DFT results

Mg1 Ru1 (P4/mmm) | r2SCAN | frequency of the lowest Γ-point optical mode (negative values denote imaginary frequencies) 203.3 cm⁻¹
Ga2 S1 Se1, isolated sheet | CHGNet 0.3.0 (machine-learned potential) | frequency of the lowest Γ-point optical mode (negative values denote imaginary frequencies) 10.68 cm⁻¹
tetragonal SiS2 (I-42d), in the unit cell of GeS2 | PBE | frequency of the lowest Γ-point optical mode (negative values denote imaginary frequencies) 101.9 cm⁻¹
Al1 O6 Sc1 Y2 (P-6m2) | PBEsol | frequency of the lowest Γ-point optical mode (negative values denote imaginary frequencies) 101.7 cm⁻¹
3R-CuRhO2, +1.5% shear deformation between [0001] and [1-100] | PBEsol | frequency of the lowest Γ-point optical mode (negative values denote imaginary frequencies) 135.5 cm⁻¹
C2 Ru1 W1 (P3m1) | PBE | frequency of the lowest Γ-point optical mode (negative values denote imaginary frequencies) 66.66 cm⁻¹
Hf2 O8 Si1 W1 (I-4m2) | PBEsol | frequency of the lowest Γ-point optical mode (negative values denote imaginary frequencies) -75.56 cm⁻¹
Fe1 Ni2 Pt1 (Pmm2) | EAM (force field) | frequency of the lowest Γ-point optical mode (negative values denote imaginary frequencies) 93.82 cm⁻¹
C5 Hf1 Si4 (P3m1) | GFN1-xTB (tight binding) | frequency of the lowest Γ-point optical mode (negative values denote imaginary frequencies) 55.49 cm⁻¹
N8 Pb1 Si5 (F-43m) | PET-OMAD-S (machine-learned potential) | frequency of the lowest Γ-point optical mode (negative values denote imaginary frequencies) 187.8 cm⁻¹
hydrophilite (CaCl2) | PBE | frequency of the lowest Γ-point optical mode (negative values denote imaginary frequencies) 22.72 cm⁻¹ | average ε∞ 2.741 | static refractive index n(0) averaged over directions 1.656; vs observed: refractive index = 1.52 (at 589 nm, 298 K)
Rb1 S2 Y1 (R-3m), (11-20) biaxial strain, ε∥ = +2%, ε⊥ = 0 | PET-OMAD-S (machine-learned potential) | frequency of the lowest Γ-point optical mode (negative values denote imaginary frequencies) 66.44 cm⁻¹